We ran DFT (r2SCAN) on Ag2PbS2 in P-3m1, #164 and found that its energy of formation is -0.3 eV per atom.
When ordered BaI1.5Br0.5 in C2/m, #12 is calculated with hybrid DFT (HSE06), the computed least direct gap is 5.06 eV and the density is 3.68 g/cm³.
We ran DFT (r2SCAN) on Tl2CdSnTe4 in I-42m and found that its density is 7.03 g/cm³, its energy above competing phases is -8 meV/atom and its cohesive energy is 2.59 eV/atom.
When Co5H in C2221, #20 is calculated with DFT (r2SCAN), the largest atomic moment is 1.79 μB, the magnetisation is 1.81 T, the size of the spin polarisation at Fermi level is 61 % and the lead of parallel spins over the best other order is 135 meV per magnetic atom.
We ran DFT (r2SCAN) on MgZrN2 in I41/amd, #141 and found that its bulk modulus is 198 GPa.
When Ca6Sn2Ge in P-62m, #189 is calculated with DFT (r2SCAN), the density is 3.30 g/cm³, the energy above competing phases is 34 meV/atom and the cohesive energy is 3.26 eV/atom.
We ran r2SCAN+U on Rb3CrF6 in Fm-3m, #225 and found that its computed least direct gap is 4.30 eV.
We ran DFT (r2SCAN) on chalcopyrite CuAlSe2 and found that its electronic permittivity by r2SCAN is 6.91. When it is measured, the electronic permittivity is 6.3 (298 K, from refractive index squared).
When TlCoF6 in I4/m, #87 is calculated with r2SCAN+U, the volume is 16 Å³ per atom.
We ran DFT (r2SCAN) on Ru2Rh4Pt3B in C2/m and found that its density is 14.79 g/cm³, its cohesive energy is 5.79 eV/atom and its states at Fermi level is 1.36 per eV per atom.
We ran r2SCAN+rVV10 on NaAg2TaTe4 in I-42m, #121 and found that its energy of formation is -0.4 eV per atom.
When Sr2RuTcO6 in P21/c, #14 is calculated with DFT (r2SCAN), the computed band gap is 0.0 eV.
We ran HSEsol on YAgSe2 in P-3m1, #164 and found that its energy of formation is -1.4 eV per atom.
When Ba2CoTcO6 in Fm-3m, #225 is calculated with r2SCAN+U, the net moment is 0.0 μB per atom.
We ran DFT (r2SCAN) on LiPdH in P4/mmm, #123 and found that its energy of formation is -0.4 eV per atom.
When Ba4MnFe3O12 in Im-3, #204 is calculated with DFT (PBE), the density is 6.40 g/cm³, the cohesive energy is 5.15 eV/atom and the states at Fermi level is 0.06 per eV per atom.
When KAlO2 in I-42d, #122 is calculated with hybrid DFT (HSE06), the computed least direct gap is 5.75 eV and the density is 2.81 g/cm³.
When NaCuSe in P4/nmm, #129 is calculated with hybrid DFT (HSE06), the computed band gap is 1.3 eV.
We ran r2SCAN+D4 on TiGeTe2Se in Pnma and found that its net moment is 0.0 μB per atom.
When Fr2ZrAs2 in Ibam, #72 is calculated with r2SCAN+rVV10, the energy of formation is -0.8 eV per atom.
We ran r2SCAN+U on BaFe2Si2O8 in P-3, #147 and found that its energy of formation is -2.6 eV per atom.
When MgSO4 in I41/amd, #141 is calculated with an optimally tuned hybrid, the computed band gap is 10.1 eV.
We ran DFT (PBE) on Dy2Rh2Sn in P4/mbm, #127 and found that its volume is 21 Å³ per atom.
When MgClF in P4/nmm, #129 is calculated with rev-vdW-DF2, the computed least direct gap is 4.73 eV.